{"formula": "single Mo adatom on Sn-substituted Al(111) (Sn in 1/4 of the top layer)", "xc": "PBEsol", "remark": "the same calculation in r2SCAN+rVV10 missed its lab check on metal adatoms; the adatom is metastable, as it's lower once it enters or rearranges the surface; the adatom is partly embedded, or the surface buckles under it; the added element's arrangement is assumed", "atomic adsorption energy with respect to the isolated atom (negative means binding) [eV]": -5.157}
{"formula": "Ga adatom (single, isolated) on monolayer h-BN", "xc": "HSE06+D3(BJ)//r²SCAN+rVV10", "remark": "the same calculation in r2SCAN+rVV10 missed its lab check on metal adatoms", "atomic adsorption energy with respect to the isolated atom (negative means binding) [eV]": -0.399}
{"formula": "a single Mn adatom on Cu(110) under 1.5% of biaxial compression", "xc": "RPBE", "remark": "the same calculation in r2SCAN+rVV10 missed its lab check on metal adatoms", "atomic adsorption energy with respect to the isolated atom (negative means binding) [eV]": -2.416}
{"formula": "Sn_1 on clean AlN(10-10)", "xc": "rev-vdW-DF2", "remark": "the same calculation in r2SCAN+rVV10 missed its lab check on metal adatoms", "atomic adsorption energy with respect to the isolated atom (negative means binding) [eV]": -2.845}
{"formula": "Ta_1 on clean GaN(10-10)", "xc": "HSE06+D3(BJ)//r²SCAN+rVV10", "remark": "the same calculation in r2SCAN+rVV10 missed its lab check on metal adatoms; the adatom is metastable, as it's lower once it enters or rearranges the surface", "atomic adsorption energy with respect to the isolated atom (negative means binding) [eV]": -5.899}
{"formula": "isolated Nb adatom on the clean p(2×2) buckled-dimer Si(100) surface", "xc": "PBEsol", "remark": "the same calculation in r2SCAN+rVV10 missed its lab check on metal adatoms", "atomic adsorption energy with respect to the isolated atom (negative means binding) [eV]": -6.748}
{"formula": "Zn_1 on clean TaC(100)", "xc": "RPBE", "remark": "the same calculation in r2SCAN+rVV10 missed its lab check on metal adatoms", "atomic adsorption energy with respect to the isolated atom (negative means binding) [eV]": -0.164}
{"formula": "a single Fe adatom on Pt(100)", "xc": "PBEsol", "remark": "the same calculation in r2SCAN+rVV10 missed its lab check on metal adatoms", "atomic adsorption energy with respect to the isolated atom (negative means binding) [eV]": -5.914}
{"formula": "single Pd atom adsorbed on Mo(211)", "xc": "RPBE", "remark": "the same calculation in r2SCAN+rVV10 missed its lab check on metal adatoms", "atomic adsorption energy with respect to the isolated atom (negative means binding) [eV]": -3.996}
{"formula": "single Mo adatom on 1.5% biaxially tensile-strained Ag(111)", "xc": "PBEsol", "remark": "the same calculation in r2SCAN+rVV10 missed its lab check on metal adatoms", "atomic adsorption energy with respect to the isolated atom (negative means binding) [eV]": -2.228}
{"formula": "a single Ge adatom on Pd(111)", "xc": "r²SCAN+rVV10", "remark": "not checked against measurements; the slab's magnetism may be an artefact", "atomic adsorption energy with respect to the isolated atom (negative means binding) [eV]": -5.512}
{"formula": "single Pt atom adsorbed on Ru(10-10)", "xc": "r²SCAN+rVV10", "remark": "this method missed its lab check on metal adatoms; the slab's magnetism may be an artefact", "atomic adsorption energy with respect to the isolated atom (negative means binding) [eV]": -6.224}
{"formula": "a single Na adatom on bare RuAl(110)", "xc": "r²SCAN+rVV10", "remark": "this method missed its lab check on metal adatoms; the program warned about an electronic state; the slab's magnetism may be an artefact", "atomic adsorption energy with respect to the isolated atom (negative means binding) [eV]": -2.268}
{"formula": "isolated Na atom adsorbed on diamond(111) capped by a full monolayer of H, one per top C atom", "xc": "HSE06+D3(BJ)//r²SCAN+rVV10", "remark": "the same calculation in r2SCAN+rVV10 missed its lab check on metal adatoms", "atomic adsorption energy with respect to the isolated atom (negative means binding) [eV]": -0.295}
{"formula": "isolated Fe atom on a single MoSe2 layer", "xc": "rev-vdW-DF2", "remark": "the same calculation in r2SCAN+rVV10 missed its lab check on metal adatoms", "atomic adsorption energy with respect to the isolated atom (negative means binding) [eV]": -1.849}
{"formula": "B_1 on clean TiC(100)", "xc": "r²SCAN+rVV10", "remark": "not checked against measurements", "atomic adsorption energy with respect to the isolated atom (negative means binding) [eV]": -5.592}